Simulation summary

The V_O defect in BaSr2GaO4F [I4/mcm, No. 140] was studied in DD-RSH-CAM (remark: further charges may be stable), where its transition level above valence band (+2/+1) equals 3.61 eV, its transition level below conduction band (+2/+1) equals 3.81 eV, its transition level above valence band (+1/0) equals 4.08 eV and its transition level below conduction band (+1/0) equals 3.35 eV.

Within r2SCAN meta-GGA, the V_Si^× defect in Sc7SiS5 [Cmcm, No. 63] (Si-rich limit) is found to have a defect formation energy of 2.57 eV.

Within HSE06 hybrid DFT, interstitial Cd in Cd3ZnSe4 [P-43m] (remark: further charges may be stable) is found to have a transition level above valence band (+2/+1) of 1.63 eV, a transition level below conduction band (+2/+1) of 0.07 eV, a transition level above valence band (+1/0) of 1.68 eV and a transition level below conduction band (+1/0) of 0.02 eV.

Within r2SCAN+rVV10 with HSE06 band edges, the V_Cl defect in WO2Cl2 [Pmc21, No. 26] (remark: further charges may be stable) is found to have an emission width at 300 K (hole capture at charge 0) of 0.52 eV.